{"compound": "initially unpassivated iridium (100) surface with oxygen adsorbed to an areal density of 0.9 atoms/nm²", "system": "reaction H2O(g) → O(surface) + H2(g), 1.18 nm² surface cell", "method": "r²SCAN+rVV10", "remark": "this method missed its lab check", "ΔEr averaged over coverage from 0 to this value [eV]": 0.35}
{"compound": "a-CaMgSi2O6", "system": "reaction Mg-O + HF → Mg-F + H-O of one molecule with one Mg-O bond, one 1.92 Å bond taken as typical, Mg (attacked, 4 O neighbours) and O (leaving, 1 Si, 1 Mg and 1 Ca neighbours at 128° and 133° to the bond)", "method": "rev-vdW-DF2 on r²SCAN+rVV10 geometries", "remark": "the same calculation in r2SCAN+rVV10 missed its lab check on reaction energies; a learned potential made the glass; other bonds change too; the search is unsure in glasses with a metal; the molecule falls apart with no barrier; the attacked bond doesn't fully break", "reaction energy ΔE referenced to the isolated molecule and the bare glass, negative if favorable [eV]": -0.24}
{"compound": "Ni2Al3", "space_group": "#164", "system": "Fe diffusion via vacancies, occupying the Ni lattice site, associated with a missing Ni atom", "method": "RPBE on r²SCAN geometries", "remark": "not checked against measurements", "impurity–vacancy binding energy (positive if attractive) [eV]": 0.11}
{"compound": "Ti5Si3", "space_group": "#193", "system": "Mn5Si3-type, uniaxial tension along [10-10], other stress components relaxed", "method": "r2SCAN", "volume change at 1% tensile strain [%]": 0.5, "volume change at 2.5% tensile strain [%]": 1.3, "volume change at 5% tensile strain [%]": 2.8, "volume change at 7.5% tensile strain [%]": 4.2, "volume change at 10% tensile strain [%]": 5.7, "volume change at 12.5% tensile strain [%]": 7.1}